Q: What does r²SCAN give for omega-hafnium metal?
A: The avg. Bader charge (Hf) is 0.00 e.

Q: What does r²SCAN give for CeNa2S3 (C2/m)?
A: The avg. Bader charge (Na) is 0.87 e, the avg. Bader charge (Ce) is 1.97 e and the avg. Bader charge (S) is -1.23 e.

Task: estimate the r²SCAN result for Zn3IrY4 (P4/mmm).
Answer: avg. Bader charge (Y) 1.54 e, avg. Bader charge (Ir) -2.06 e and avg. Bader charge (Zn) -1.37 e

Task: estimate the r²SCAN result for In3Ag5 (C2/c).
Answer: avg. Bader charge (Ag) -0.17 e and avg. Bader charge (In) 0.28 e

Q: What does r²SCAN give for Al2PdIr2CrTi2 (P-4m2)?
A: The avg. Bader charge (Ti) is 1.45 e, the avg. Bader charge (Cr) is 0.06 e, the avg. Bader charge (Ir) is -2.78 e, the avg. Bader charge (Pd) is -1.10 e and the avg. Bader charge (Al) is 1.85 e.

Task: estimate the r²SCAN result for RhGaNa2O4 (P2/m).
Answer: avg. Bader charge (Na) 0.87 e, avg. Bader charge (Ga) 1.92 e, avg. Bader charge (Rh) 1.28 e and avg. Bader charge (O) -1.23 e

Task: estimate the r2SCAN+rVV10 result for C13H13ClCuN2O2 (P-1).
Answer: avg. Bader charge (N) -1.33 e, avg. Bader charge (H) 0.12 e, avg. Bader charge (Cu) 1.07 e, avg. Bader charge (C) 0.24 e, avg. Bader charge (O) -1.19 e and avg. Bader charge (Cl) -0.65 e

Q: What does r2SCAN+rVV10 give for LiBrO3 (P2_1)?
A: The avg. Bader charge (Li) is 0.91 e, the avg. Bader charge (Br) is 2.17 e and the avg. Bader charge (O) is -1.03 e.

Q: What does r²SCAN give for YSc4 (I4/mmm)?
A: The avg. Bader charge (Y) is 0.47 e.

Task: estimate the r²SCAN result for Ba2La2Mg2TiWO12 (P-3m1).
Answer: avg. Bader charge (Ba) 1.59 e, avg. Bader charge (La) 2.18 e, avg. Bader charge (Mg) 1.76 e, avg. Bader charge (Ti) 2.33 e, avg. Bader charge (W) 3.11 e and avg. Bader charge (O) -1.37 e

Task: estimate the r²SCAN result for Ga4YLi (P-6m2).
Answer: avg. Bader charge (Li) 0.87 e, avg. Bader charge (Y) 1.56 e and avg. Bader charge (Ga) -0.61 e

Task: estimate the r2SCAN+rVV10 result for Cd4Te3S (Pmn2_1).
Answer: avg. Bader charge (Cd) 0.70 e, avg. Bader charge (Te) -0.62 e and avg. Bader charge (S) -0.92 e

Q: What does r2SCAN+rVV10 give for C22H20CdN6O10 (P-1)?
A: The avg. Bader charge (Cd) is 1.37 e, the avg. Bader charge (C) is 0.59 e, the avg. Bader charge (O) is -1.25 e, the avg. Bader charge (N) is -1.33 e and the avg. Bader charge (H) is 0.31 e.

Task: estimate the r²SCAN result for HoNa3Si2O7 (P6_3/m).
Answer: avg. Bader charge (Na) 0.88 e, avg. Bader charge (Ho) 2.25 e, avg. Bader charge (Si) 3.31 e and avg. Bader charge (O) -1.65 e

Task: estimate the r²SCAN result for OsNa6O6 (R-3).
Answer: avg. Bader charge (Na) 0.86 e, avg. Bader charge (Os) 2.50 e and avg. Bader charge (O) -1.27 e

Task: estimate the r²SCAN result for GaIn2 (I4/mcm).
Answer: avg. Bader charge (In) 0.12 e and avg. Bader charge (Ga) -0.25 e